First-principles data

Calculations on ScPb2TaS6 in Fm-3m, cubic with SevenNet-l3i5 (machine-learned potential) yield a ΔE_f of -0.83 eV/atom. With PET-OMat-S+D3(BJ) (machine-learned potential), we obtain for HfZrS2Se2 in Pm (+1.6% uniaxial strain along [010]) an E_strained − E_unstrained of 2.071 meV atom⁻¹ and a σ_uniaxial (tensile > 0) of 1.778 GPa.